Simulation summary

Formula & Symmetry & Case & Theory & Result & measured \\
\hline
Ga3O3N & R-3m & - & r2SCAN+rVV10 & theoretical Kane energy of the transition across the least direct gap 0.00 eV & - \\
IrBi3 & Pnma & - & r2SCAN+D4 & energy of formation 0.0 eV per atom & - \\
ordered InTe0.5Se0.5 & P-6m2, no. 187 & - & Boltzmann equation in r2SCAN+rVV10 & share of the lattice thermal conductivity that is tunnelling between modes at 300 K by the Boltzmann equation in r2SCAN 0.57 %; ratio of the best direction's lattice thermal conductivity to the worst's at 300 K by the Boltzmann equation in r2SCAN 11.25; lattice thermal conductivity in its worst direction at 300 K by the Boltzmann equation in r2SCAN 0.68 W/(m K); mean width of the phonons, as a share of their frequency, at 300 K by the Boltzmann equation in r2SCAN 1.05 %; mean lattice thermal conductivity at 300 K by the Boltzmann equation in r2SCAN 5.36 W/(m K) & - \\
chalcopyrite MgGeP2 & - & - & strained cells' stresses (r2SCAN+rVV10) & longitudinal modulus, as AMSET was given it 119 GPa & - \\
rhombohedral As2Te3 & - & - & r2SCAN+rVV10 & energy of formation 0.0 eV per atom & As2Te3 (C2/m): formation enthalpy -9 kcal/mol (298 K) \\
Zr5InPb3 & P63/mcm, no. 193 & - & DFT-r2SCAN & density 9.59 g/cm³; energy above competing phases -17 meV/atom; cohesive energy 4.77 eV/atom; states at Fermi level 0.58 per eV per atom & - \\
γ-MoC & P-6m2, no. 187 & - & DFT-r2SCAN & resistivity at 300 K 8 μΩ cm & MoC (hexagonal): resistivity 50 μΩ cm \\
spinel Sn3N4 & Fd-3m & temperature: 300, mass of: N, mass: 59.0 & Boltzmann equation in r2SCAN, with N's mass set to 59 & mean lattice thermal conductivity at 300 K by the Boltzmann equation in r2SCAN, with one element's mass changed 25.17 W/(m K); lattice thermal conductivity in its best direction at 300 K by the Boltzmann equation in r2SCAN, with one element's mass changed 25.17 W/(m K); lattice thermal conductivity in its worst direction at 300 K by the Boltzmann equation in r2SCAN, with one element's mass changed 25.17 W/(m K); ratio of the best direction's lattice thermal conductivity to the worst's at 300 K by the Boltzmann equation in r2SCAN, with one element's mass changed 1.00; mean lattice thermal conductivity with one isotope of each element at 300 K by the Boltzmann equation in r2SCAN, with one element's mass changed 25.85 W/(m K); mean width of the phonons, as a share of their frequency, at 300 K by the Boltzmann equation in r2SCAN, with one element's mass changed 0.47 % & - \\
Cu2SnSe2S & Cmc21 & - & DFT-r2SCAN & volume 22 Å³ per atom & - \\
ferroelectric orthorhombic HfO2 & - & - & r2SCAN+rVV10 & density 10.56 g/cm³; energy above competing phases 15 meV/atom; cohesive energy 7.98 eV/atom & HfO2 (monoclinic, P21/c): cohesive energy 7.81 eV per atom (atomization enthalpy at 298 K, thermochemical cycle); HfO2 (phase not stated): density 10.108 g/cm³ (X-ray diffraction) \\
Ti6ON2 & P-31m & - & DFT-r2SCAN & resistivity at 300 K of a square wire 8 nm wide in r2SCAN, with any correction for spin-orbit coupling 45.3 μΩ cm; Drude lifetime of the electrons at 300 K in r2SCAN, with any correction for spin-orbit coupling 10.5 fs; phonon-limited resistivity at 77 K by Ziman's formula 3.39 μΩ cm; plasma energy in r2SCAN, with any correction for spin-orbit coupling 3.05 eV; rise of the phonon-limited resistivity with temperature at 300 K in r2SCAN, with any correction for spin-orbit coupling 0.438 % per K; ratio of the highest to the lowest resistivity by direction in r2SCAN, with any correction for spin-orbit coupling 1.78 & - \\
B1 LaBi & - & - & DFT-r2SCAN & energy of formation -1.3 eV per atom & formation enthalpy -53 kcal/mol (NaCl type) \\